Ti2AlC [P63/mmc], Be on Al's site by r2SCAN => Bader charge of Be -0.57 e, magnetic moment of Be 0 μB, relaxation volume -3.0 Å³, shortest Be-Ti distance 2.86 Å, shortest Be-Al distance 3.00 Å
amorphous In-Zn-O with In:Zn = 1:2, O atom (bonded to 1 In and 3 Zn; 3.88 Å from the defect) at two interstitial H from a split H2 (charge 0; as one H on metal and a hydroxyl; the metals nearest to either H are Zn at 1.6 Å, Zn at 2.4 Å, Zn at 2.4 Å, Zn at 2.5 Å and In at 2.6 Å) by LAK on r2SCAN geometries (remark: such values missed their lab check; a learned potential made the glass) => quadrupole coupling C_Q of ¹⁷O -2.86 MHz
α-PdCl2 (110) surface, reaction Pd(acac)* + Cl* + Hacac(g) → Pd(acac)2* + HCl(g) at a top Pd atom (originally bonded to 4 Cl), lateral cell area of 1.55 nm² by r2SCAN+rVV10 (remark: not checked against measurements; a state may be metastable) => reaction energy of the ligand's uptake 0.20 eV
isolated Bi adatom on clean, distorted cubic TaN(100) by transition-state theory on r2SCAN+rVV10 with rev-vdW-DF2's prefactor (remark: this method missed its lab check on barriers; the slab's magnetism may be an artefact; a soft, vacancy-free slab, unlike the real crystal) => rate per path of hopping in the second easiest direction (25 °C) 12000 s⁻¹, rate per path of hopping in the second easiest direction (100 °C) 450000 s⁻¹, rate per path of hopping in the second easiest direction (250 °C) 2.9e+07 s⁻¹, rate per path of hopping in the second easiest direction (400 °C) 2.9e+08 s⁻¹
unsupported (001) nanosheet comprising 6 cationic layers of m-ZrO2 (P21/c), 2×1 cell, bare, 1 Sn_Zr per 54 Å² cell, dopants in the second cation layer by r2SCAN+rVV10 (remark: not checked against measurements) => mean effective coordination number of Sn 5.7, mean bond length of Sn 2.057 Å, mean Bader charge of Sn 2.55 e, mean change in the bond vectors far from the dopants 0.01 Å
gas-phase protolysis TiCpCl3 + HI → TiCl3I + CpH by PW6B95-D3(BJ)//ωB97X-D3(BJ) (remark: the same calculation in ωB97M-V missed its lab check on activation energies) => activation enthalpy at 298 K (from separated reactants, singlet path) 137.6 kJ/mol
amorphous oxide with a metal composition of In:Ga:Zn = 3:1:1, O atom (bonded to 2 In, 1 Ga and 1 Zn; 2.73 Å from the defect) at an O vacancy with one H 3.6 Å away (charge -1; as H on metal; the missing O was bonded to 2 In and 1 Zn; the metals nearest to the vacant site are In at 1.6 Å, In at 2.1 Å, In at 2.2 Å, Zn at 2.6 Å and Zn at 3.1 Å) by r2SCAN (remark: not checked against measurements; a learned potential made the glass; it may ionize in a larger cell; metals trap two of the electrons, and in HSE06 such forms are almost never as stable as charge +1; without the cell's charged background, about 0.2 eV higher per unit of positive charge; with the core hole its sign may differ) => initial-state O 1s binding-energy shift (relative to its element's mean in the defect-free film) 0.39 eV, initial-state O 1s binding-energy shift (relative to the same atom without the defect) 0.21 eV
the reaction Al(CH3)2Cl* + CuCl* → Al(CH3)2Cl2* + Cu* on Al/Cu-terminated η2-CuAl(001) (axes b < c < a) by harmonic transition-state theory on rev-vdW-DF2 (remark: this method missed its lab check on barriers) => log10 of the forward rate constant in s⁻¹ (200 °C, per site at unit coverages) 2.8, log10 of the forward rate constant in s⁻¹ (300 °C, per site at unit coverages) 4.4, log10 of the forward rate constant in s⁻¹ (400 °C, per site at unit coverages) 5.5, log10 of the backward rate constant in s⁻¹ (300 °C, per site at unit coverages) 7.2